At the DD-r2SCANH with spin-orbit coupling level, CdGa2SiP4 (space group I-42m) shows a smallest vertical gap relative to the band gap E_g, both from DD-r2SCANH of 0.03 eV. According to DD-r2SCANH with spin-orbit coupling, InCsO2 (space group I-42d) has a smallest vertical gap relative to the band gap E_g, both from DD-r2SCANH of 0.00 eV. According to DD-r2SCANH, BeP2 (space group I41/a) has a smallest vertical gap relative to the band gap E_g, both from DD-r2SCANH of 0.23 eV. At the DD-r2SCANH with spin-orbit coupling level, Na6BaSn2O6 (space group R-3) shows a smallest vertical gap relative to the band gap E_g, both from DD-r2SCANH of 0.20 eV. According to DD-r2SCANH with spin-orbit coupling, As2S3 (space group Pna2_1) has a smallest vertical gap relative to the band gap E_g, both from DD-r2SCANH of 0.11 eV. According to DD-r2SCANH with spin-orbit coupling, ordered Ga0.5Al0.5Te (space group R3m) has a smallest vertical gap relative to the band gap E_g, both from DD-r2SCANH of 0.60 eV. At the DD-r2SCANH with spin-orbit coupling level, Ba2RuC18H18Cl6 (space group P-3) shows a smallest vertical gap relative to the band gap E_g, both from DD-r2SCANH of 0.15 eV. According to DD-r2SCANH with spin-orbit coupling, Hf3CO4 (space group Cmcm) has a smallest vertical gap relative to the band gap E_g, both from DD-r2SCANH of 0.30 eV. At the DD-r2SCANH with spin-orbit coupling level, Mg3WO2(OH)2S2 (space group P3m1) shows a smallest vertical gap relative to the band gap E_g, both from DD-r2SCANH of 0.37 eV. According to DD-r2SCANH with spin-orbit coupling, ZnSi2CN2 (space group I-4m2) has a smallest vertical gap relative to the band gap E_g, both from DD-r2SCANH of 0.11 eV. At the DD-r2SCANH with spin-orbit coupling level, SnSiSe4 (space group I-42m) shows a smallest vertical gap relative to the band gap E_g, both from DD-r2SCANH of 0.15 eV. According to DD-r2SCANH with spin-orbit coupling, Mo2ZrO8 (space group P-3m1) has a smallest vertical gap relative to the band gap E_g, both from DD-r2SCANH of 0.07 eV. According to DD-r2SCANH with spin-orbit coupling, Cd2PCl (space group I-42d) has a smallest vertical gap relative to the band gap E_g, both from DD-r2SCANH of 0.08 eV. At the DD-r2SCANH with spin-orbit coupling level, ZrSiO4 (space group I4_1/amd) shows a smallest vertical gap relative to the band gap E_g, both from DD-r2SCANH of 0.29 eV. At the DD-r2SCANH with spin-orbit coupling level, PbRaF6 (space group Cmme) shows a smallest vertical gap relative to the band gap E_g, both from DD-r2SCANH of 0.13 eV. At the DD-r2SCANH with spin-orbit coupling level, GaZn2CuSe4 (space group I-4) shows a smallest vertical gap relative to the band gap E_g, both from DD-r2SCANH of 0.00 eV. At the DD-r2SCANH with spin-orbit coupling level, In2CdGeN4 (space group Cmc2_1) shows a smallest vertical gap relative to the band gap E_g, both from DD-r2SCANH of 0.00 eV. At the DD-r2SCANH with spin-orbit coupling level, Al2LaN3 (space group Cmc2_1) shows a smallest vertical gap relative to the band gap E_g, both from DD-r2SCANH of 0.16 eV. At the DD-r2SCANH with spin-orbit coupling level, VBiO4 (space group C2) shows a smallest vertical gap relative to the band gap E_g, both from DD-r2SCANH of 0.19 eV. According to DD-r2SCANH with spin-orbit coupling, NaK2SbSe2S2 (space group Fmm2) has a smallest vertical gap relative to the band gap E_g, both from DD-r2SCANH of 0.00 eV. At the DD-r2SCANH with spin-orbit coupling level, SnIn3MgP5 (space group P2_1) shows a smallest vertical gap relative to the band gap E_g, both from DD-r2SCANH of 0.00 eV.